Simulation summary

the tungsten ruthenium platinum silicide W₂RuPt₂Si₄ in P3m1 was studied in r²SCAN, where its electronic density of states near the Fermi level (within about 0.2 eV) equals 0.383 states/eV per atom, its GH equals 38.58 GPa, its E_VRH equals 108.6 GPa, its elastic tensor component C11 equals 274.2 GPa, its elastic tensor component C12 equals 169.5 GPa and its elastic tensor component C13 equals 147.9 GPa. Within GGA-PBEsol, K₂NaNF₆ in Fm3̄m (remark: without LO-TO splitting) is found to have a highest-frequency Γ mode without LO–TO splitting of 500 cm-1. AlB₂N₂P in P3m1 (under 6 GPa pressure) was studied in HSE, where its calculated band gap Eg equals 0.84 eV. intermetallic RuIr in P3̄m1 (ε_biax = -1% in the (0001) plane) was studied in rev-vdW-DF2 (remark: doubtful: the average over energy may be far from the value at the Fermi level itself, and can even change the other way), where its electronic density of states near the Fermi level (within about 0.2 eV) equals 0.891 states/eV per atom.